Simulation summary

Q: What does PBEsol give for a (010)-oriented Ge$_{2}$N$_{2}$O surface (space group Cmc2$_{1}$) (11.7 Å thin film)?
A: The electron affinity is 4.89 eV.